Task: estimate the r²SCAN result for Fe3NiIr4 (space group I4/mmm).
Answer: DOS at E_F with SOC 0.54 per eV per atom and cohesion energy calculated with SO coupling 5.62 eV per atom

Q: What does r2SCAN+U+rVV10 give for InV2Cl6 (space group P-31m)?
A: The EFG asymmetry parameter η at the Cl site is 0.54, the magnitude of e²qQ/h at the Cl site is 17.8 MHz and the Cl NQR frequency ν_NQR (highest line) is 9.31 MHz.

Task: estimate the r2SCAN+rVV10 result for KPbHgCl5 (space group C2/c).
Answer: E_above_hull 80 meV/atom, cohesive energy per atom 2.80 eV per atom, calculated density 4.09 g/cm3 and energy of formation including the spin-orbit interaction -1.340 eV per atom

Q: What does r²SCAN give for HfTiW4 (space group F-43m)?
A: The wavelength of the reflectance dip is 410 nm and the dip reflectance is 50 %.

Task: estimate the r²SCAN result for TiTaB3 (space group Cmcm).
Answer: ε_2 at 3 eV excluding the intraband (Drude) term 15 and ε_2 at 5 eV excluding the intraband (Drude) term 11

Task: estimate the r²SCAN result for YPd4Sn3 (space group Pm).
Answer: second-order elastic constant C44 36.8 GPa, second-order elastic constant C55 32.8 GPa, second-order elastic constant C66 40.8 GPa, second-order elastic constant C15 -2.8 GPa, second-order elastic constant C25 8.3 GPa and second-order elastic constant C35 2.1 GPa

Task: estimate the HSE06 result for KVF4 (space group Pna2_1).
Answer: calculated direct band gap 3.65 eV

Task: estimate the HSE06 result for C3H3KO3 (space group P2_1/c).
Answer: calculated band-gap energy 4.18 eV